a-GaZnO (Ga:Zn = 1:2), O atom (bonded to 2 Ga and 2 Zn; 2.58 Å from the defect) at interstitial H (charge -1; as H on metal; nearest metals Zn at 1.6 Å, Zn at 1.7 Å, Ga at 2.7 Å, Zn at 3.0 Å and Ga at 3.5 Å) / LAK on r2SCAN geometries (remark: such values missed their lab check; a learned potential made the glass; usually not the lowest form at this charge; includes a lasting rearrangement of the glass) / nuclear quadrupole coupling constant C_Q of ¹⁷O: -2.03 MHz
tetragonal (P42/nmc) ZrO2 with Sc on 12.5% of the cation sites and compensating vacancies on 3.12% of the O sites, clamped to the polar phase's (001) plane at 0% biaxial strain, in its own lowest orientation, one quasi-random Zr28Sc4O62 cell / r2SCAN+rVV10 (remark: not checked against measurements) / short lattice constant of the pseudocubic cell: 5.064 Å / median of the three pseudocubic lattice parameters: 5.073 Å / max(a<sub>pc</sub>, b<sub>pc</sub>, c<sub>pc</sub>): 5.232 Å
diamond cubic Si in Fd-3m, cubic, Se<sub>Si</sub>-Cl<sub>i</sub> pair, charge 0, spin 1/2, about Cs symmetry, nucleus: Si with 3 Si at 2.33 to 2.36 Å and 1 Se at 2.46 Å, with the most spin, mean of 2 alike / HSE06 (remark: probably depends on the cell's size; sensitive to the k-mesh; the isotropic part lacks core polarization) / isotropic part of the ²⁹Si hyperfine tensor: -6.96 MHz / anisotropic part b of the silicon-29 hyperfine interaction (where A∥ = a + 2b): -6.27 MHz
Ti impurity at the coincidence-matched Mo(110)/bilayer-graphene heterointerface, one solute atom per 1.12 nm², matched at 16:22 surface cells, rotated by 6.2°, graphene strained by -0.1% and -2.6% / r2SCAN+rVV10 (remark: not checked against measurements; an idealized interface, with no sites tried inside the graphene) / free-surface segregation energy from a substitutional site in bulk Mo (negative if bound) (solute on the graphene fracture surface): 4.34 eV
the gas-phase protolysis Ir(CH3O)2F4 + CH3OH → Ir(CH3O)3F3 + HF / transition-state theory with Eckart tunneling on ωB97M-V//ωB97X-D3(BJ) (remark: this method missed its lab check on rates; strong spin-orbit coupling is left out) / common logarithm of the high-pressure limiting rate coefficient in cm³ molecule⁻¹ s⁻¹ at 100 °C: -28.7 / common logarithm of the high-pressure limiting rate coefficient in cm³ molecule⁻¹ s⁻¹ at 200 °C: -25.5 / common logarithm of the high-pressure limiting rate coefficient in cm³ molecule⁻¹ s⁻¹ at 300 °C: -23.4 / common logarithm of the high-pressure limiting rate coefficient in cm³ molecule⁻¹ s⁻¹ at 400 °C: -21.8
Ni(tmeda)(CH3)Cl adsorbed on Al-terminated NiAl(100), tmeda: tetramethylethylenediamine / optB88-vdW//rev-vdW-DF2 (remark: the same calculation in rev-vdW-DF2 missed its lab check; a bond is so stretched that an adsorbate may be little more than its pieces) / ΔE<sub>form</sub>, energy zero set by solid Ni and CH<sub>4</sub>, NH<sub>3</sub>, HCl and H<sub>2</sub> gases: 2.40 eV
zinc-blende GaAs in F-43m, cubic, Ti<sub>i</sub> center, q = +1, spin state 2S = 3 / r²SCAN / Ti–Ga distance to the 4 nearest Ga neighbors: 2.63 Å / spring constant along the Ti–Ga axis for each of the 4 nearest Ga atoms: 3.7 eV/Å² / Ti–As distance to the 6 nearest As neighbors: 2.86 Å / spring constant along the Ti–As axis for each of the 6 nearest As atoms: 2.1 eV/Å²
ZrB<sub>2</sub> in P6/mmm, hexagonal, Ag in solid solution, chemical-potential range limited by precipitation of the pure elements or by vacancies forming spontaneously, without other compounds as competing phases / PBEsol on r2SCAN geometries (remark: the same calculation in r2SCAN missed its lab check; may not be converged with the cell's size; this route is in doubt) / equilibrium activation energy for diffusion by the Zr vacancy mechanism, relative to its most stable site (Zr-rich limit): 12.58 eV / equilibrium activation energy for diffusion by the Zr vacancy mechanism, relative to its most stable site (B-rich limit): 7.23 eV